Mg3Al2N4 (No. 194) | HSE06 | formation energy: -1.04 eV/atom
IrSiSe (No. 14) | r2SCAN | formation energy: -0.65 eV/atom
NaSr4SiS4 (No. 50) | r2SCAN | formation energy: -1.96 eV/atom
NaMoO3F (No. 11) | r2SCAN | formation energy: -2.39 eV/atom
K4Nb9O16 (No. 42) | LDA | formation energy: -2.62 eV/atom
MgZrAs2 (No. 164) | r2SCAN | formation energy: -1.02 eV/atom
NbO(PO4) (No. 19) | r2SCAN | formation energy: -2.69 eV/atom
NiAl3Si2O10 (No. 29) | r2SCAN | formation energy: -2.82 eV/atom
Sn3Nb5O15 (Cm) | r2SCAN | formation energy: -2.45 eV/atom
TiSb2 (No. 58) | r²SCAN+rVV10 | formation energy: -0.41 eV/atom
Hg4Ti6Ta4O25 (No. 2) | r²SCAN+U | formation energy: -2.72 eV/atom
TaNb (No. 65) | r2SCAN | formation energy: 0.03 eV/atom
Mo2SiC (P63/mmc) | r2SCAN | formation energy: -0.10 eV/atom
HfNI (No. 59) | HSEsol | formation energy: -1.64 eV/atom
Hf6Zr3N (Cmc21) | r2SCAN | formation energy: -0.42 eV/atom
Zn5Sn2Si3N10 (No. 82) | r²SCAN+rVV10 | formation energy: -0.64 eV/atom
BaH2 (No. 225) | r2SCAN | formation energy: -0.60 eV/atom; vs observed: BaH2 (orthorhombic, Pnma): formation enthalpy -0.5925 eV/atom (298 K)
Li6Gd2UN6 (P-31m) | r2SCAN | formation energy: -1.18 eV/atom
eta-carbide-type Mo3Co3N | r2SCAN | formation energy: -0.14 eV/atom
scheelite-type LuVO4 (No. 88) | HSE06 | formation energy: -3.05 eV/atom
Ta3Ru (No. 225) | r2SCAN | formation energy: -0.24 eV/atom
Cs2Rb2Ge2Ta2Si2O15 (No. 5) | r2SCAN | formation energy: -2.55 eV/atom
HfSi5N8 (No. 36) | HSE06 | formation energy: -1.22 eV/atom
Y2CrB6 (No. 55) | r2SCAN | formation energy: -0.64 eV/atom